Calculated properties

Within r2SCAN, Cs3PbPu2O9 (Cm, #8) is found to have a formation energy of -2.24 eV per atom.
Within HSE06, ZrCl4 (P2/c, #13) is found to have a calculated band gap of 4.78 eV.
Within r2SCAN+U, CsInUBr6 (P-31c, #163) is found to have a quadrupole coupling size (In) of 27.4 MHz, a highest NQR line (In) of 4.57 MHz, a field gradient Vzz (Br) of 8.52 ×10²¹ V/m², a field gradient's asymmetry (Br) of 0.74, a quadrupole coupling size (Br) of 63.6 MHz and a highest NQR line (Br) of 34.6 MHz.
Tm2AlSi2 (Immm, #71) was studied in r2SCAN, where its reflectance (450 nm) equals 49 %, its reflectance (550 nm) equals 50 %, its reflectance (633 nm) equals 52 % and its reflectance (650 nm) equals 52 %.
Within r2SCAN+U+rVV10, Ti2BrCl3 (Pmn21, #31) is found to have an energy above hull of 4 meV/atom and a density of 3.22 g/cm³.
Within r2SCAN+rVV10, CsTlCdCl6 (P312) is found to have an electron mass (in the ab plane) of 1.6 m_e and an electron mass (along c) of 1.5 m_e.
Within r2SCAN, Sr2LuOsO6 (P21/c, #14) is found to have a magnetic moment of 0.00 μB per atom.
CaMgP2Se6 (R3, #146) was studied in r2SCAN+rVV10, where its elastic constant (C15) equals 3.7 GPa.
Pt2O3F2 (P-1) was studied in HSE06, where its calculated band gap equals 0.95 eV.
CsZnInAs2 (C2/m, #12) was studied in HSE06, where its calculated band gap equals 1.15 eV.
Mg2AlSn (P21/m, #11) was studied in r2SCAN, where its volume equals 23.3 Å³ per atom.
C12H25NO13 (P1) was studied in r2SCAN+rVV10, where its mean Bader charge (C) equals 0.69 e, its mean Bader charge (H) equals 0.34 e, its mean Bader charge (O) equals -1.20 e and its mean Bader charge (N) equals -1.34 e.
La2PdPt3Sn2 (P3m1, #156) was studied in r2SCAN, where its states at the Fermi level equals 0.53 per eV per atom.
Within r2SCAN+U, SrCdMn2F8 (Cmmm, #65) is found to have a mean Bader charge (Sr) of 1.72 e, a mean Bader charge (Cd) of 1.51 e, a mean Bader charge (Mn) of 1.66 e and a mean Bader charge (F) of -0.82 e.
Within r2SCAN+rVV10, C4H2P2OCl4 (P-421m, #113) is found to have an electron density of states mass of 8.8 m_e, an effective density of conduction states at 300 K of 6.6e+20 per cm³, a distance to the next conduction band of 0.00 eV, a hole mass of 15 m_e, a hole density of states mass of 18 m_e and an effective density of valence states at 300 K of 1.9e+21 per cm³.
Sb2Te2O7 (C2/m) was studied in r2SCAN+rVV10, where its electron mass (at 4° from the normal to the bc plane) equals 0.72 m_e, its electron mass (along b) equals 1.0 m_e and its electron mass (at 4° from c) equals 3.2 m_e.